{"compound": "ordered W₀.₇₅Mo₀.₂₅Se₂", "space_group": "Pmm2, No. 25", "system": "[010] axis strained uniaxially by +1.2%", "method": "PBE+D3(BJ)", "calculated band gap [eV]": 0.9}
{"compound": "titanium vanadium nitride (Ti₄VN₅)", "space_group": "R-3m, No. 166", "system": "+2.25% biaxial strain parallel to (11-20), zero out-of-plane strain", "method": "DFT (r2SCAN)", "avg. NN distance rNN [angstrom]": 2.125, "shortest N–X distance (X in the first shell) [angstrom]": 2.112, "distance from N to its farthest first-shell neighbor [angstrom]": 2.172}